DFT (r2SCAN) predicts that CeYbN2 in #166 has a net magnetization of 0.0 μB/atom.
Boltzmann equation in PET-MAD (on a structure that the potential relaxed and DFT didn't) gives KNa3S4 in #164 (temperature: 300) a cutoff MFP giving half of the total lattice thermal conductivity at 300 K by the BTE with a machine-learned force field of 7.1 nm.